First-principles data

Within TM, trigonal MgCo2Zn3Sn2 (P3m1) (remark: doubtful: it includes the strain energy of another functional's geometry) is found to have a formation energy of -0.07 eV/atom.
tetragonal Ba2MgCu3P4 (P-4m2) was studied in PBEsol, where its calculated band gap equals 0.00 eV.
orthorhombic NbMnFe (Imma) was studied in PBEsol, where its formation energy equals -0.20 eV/atom.
orthorhombic BaMg2Co (Cmcm) was studied in optB86b-vdW (remark: doubtful: it includes the strain energy of another functional's geometry), where its formation energy equals 0.12 eV/atom.
Within HSE06, monoclinic Sr2AgMg (P2_1/m) is found to have a volume of 36.4 Å³/atom.
orthorhombic Zr4RhCu (Cmmm) was studied in mBEEF (remark: doubtful: it includes the strain energy of another functional's geometry), where its formation energy equals -0.41 eV/atom.
tetragonal CrFeCoRu (I-4m2) (3 + 3 superlattice) was studied in PBEsol (remark: doubtful), where its magnetic moment equals 0.01 μB/atom.
Within r2SCAN, trigonal PdPt2NiGe2 (P3m1) is found to have a formation energy of -0.37 eV/atom.
Within rMS-RPBEl, monoclinic BeCu2SiSe2S2 (Pm) (2 + 2 superlattice) (remark: doubtful: the gap is so narrow that the bands may be crossed or inverted) is found to have a calculated band gap of 0.07 eV.
Within MACE-MPA-0 (machine-learned potential), cubic LiNbFeSn (F-43m) is found to have a volume of 14.2 Å³/atom.
Within MACE-MPA-0 (machine-learned potential), tetragonal CaYSeS (P4/mmm) (3 + 3 superlattice) is found to have a volume of 23.5 Å³/atom.
Ti3Ge (Cmcm) was studied in HSE06, where its density of states within about 0.4 eV of the Fermi level equals 0.563 states/eV per atom.
cubic LaFeAl3 (Pm-3m) was studied in MACE-MPA-0 (machine-learned potential), where its formation energy equals -0.40 eV/atom.
monoclinic Sr2Cu2AlGaN2 (P2_1/m) (2 + 2 superlattice) was studied in r2SCAN, where its volume equals 17.2 Å³/atom.
Within HSE06+D3(BJ), an isolated sheet of tantalum diselenide (TaSe2) is found to have a calculated band gap of 0.00 eV.
Fe6AlGa (P4/mmm) (1 + 1 superlattice) was studied in r2SCAN, where its density of states within about 0.4 eV of the Fermi level equals 0.730 states/eV per atom, its spin polarisation near the Fermi level equals -51.16 % and its largest spin moment on one atom equals 2.526 μB.
orthorhombic ordered Ir2Si0.5Ge0.5 (Pmc2_1) (1 + 1 superlattice) was studied in PBEsol, where its volume equals 13.7 Å³/atom.
monoclinic MnRuAs2P2 (P2/m) (1 + 1 superlattice) was studied in MS-PBEl (remark: doubtful: it includes the strain energy of another functional's geometry), where its formation energy equals -0.37 eV/atom.
Within rVV10, a sheet of Ca2In2S5 (two layers, turned 180°, S over S) is found to have a binding energy of the two layers of 0.182 J/m².
rhombohedral Ta2Nb2C3 (R3m) (4 + 4 superlattice) was studied in PET-OMat-S (machine-learned potential), where its volume equals 12.5 Å³/atom.
orthorhombic dinickel nitride (Ni2N) (Pnnm) was studied in PBEsol, where its density of states within about 0.4 eV of the Fermi level equals 0.937 states/eV per atom.
Within optPBE-vdW, trigonal Ga4TeSeS2 (P3m1) (2 + 2 superlattice) is found to have a hole mass (harmonic mean over directions) of 0.271 m_e.
CuAl4 (C2/m) was studied in SCAN, where its density of states within about 0.4 eV of the Fermi level equals 0.348 states/eV per atom.
Within r2SCAN, NaCl-type zinc sulfide is found to have a density of 4.990 g/cm³, a mean distance to the nearest neighbour of 2.531 Å, a lattice constant a of 5.062 Å and a mean distance from S to its 6 nearest neighbours of 2.531 Å. Experiment gives ZnS (wurtzite, P63mc) a density of 4.09 g/cm³ (natural mineral).
Cd4S2SeTe (I-4) was studied in PBEsol, where its electron effective mass equals 0.07 m_e.
An isolated sheet of Sb2SSe2 (two layers, turned 180°, Se over S) was studied in r2SCAN+D3(BJ), where its ionization potential equals 5.33 eV.
Within PBEsol, orthorhombic BaSrFe2Co2P4 (C222) (2 + 2 superlattice) is found to have a density of states within about 0.4 eV of the Fermi level of 0.524 states/eV per atom.
Within SevenNet-l3i5 (machine-learned potential), monoclinic Zr3Pt2Ni (P2_1/m) is found to have a bulk modulus of 146 GPa.
fluorite-type copper dialuminide (Fm-3m) was studied in r2SCAN, where its formation energy equals -0.21 eV/atom. As measured, CuAl2 (I4/mcm) has a formation enthalpy of -9.75 kcal/mol (298 K).
monoclinic strontium carbide (SrC2) (C2/m) was studied in PET-OMat-S+D3(BJ) (machine-learned potential), where its formation energy equals -0.03 eV/atom. Measurements on SrC2 (I4/mmm) find a formation enthalpy of -18 kcal/mol, or -0.26 eV/atom (298 K).
trigonal VMoWSi3C6 (P3m1) (2 + 2 superlattice) was studied in r2SCAN, where its density equals 5.929 g/cm³, its mean distance to the nearest neighbour equals 1.917 Å, its lattice constant a equals 3.104 Å, its lattice constant c equals 32.70 Å, its mean distance from Mo to its 4 nearest neighbours equals 2.044 Å and its mean distance from W to its 4 nearest neighbours equals 2.050 Å.
monoclinic SrAuSnPb (C2/m) (2 + 2 superlattice) was studied in r2SCAN, where its density of states within about 0.4 eV of the Fermi level equals 0.356 states/eV per atom.